First-principles data

compound & symmetry & case & functional & remark & smallest-magnitude principal value of the ⁶⁹Ga hyperfine tensor [MHz] & gallium-69 hyperfine parameter along the principal axis of second-strongest coupling [MHz] & ⁶⁹Ga principal hyperfine coupling constant (largest in magnitude) [MHz] \\
\hline
wurtzite gallium nitride & P63mc, hexagonal & cobalt atom occupying a gallium lattice site, charge +1, spin 5/2, about C3v symmetry, nucleus: Ga with 4 N at 1.94 to 1.95 Å, 4.51 Å from the atom with the most spin, mean of 3 alike & HSE06 & the isotropic part lacks core polarization & -0.40 & -0.90 & -0.94 \\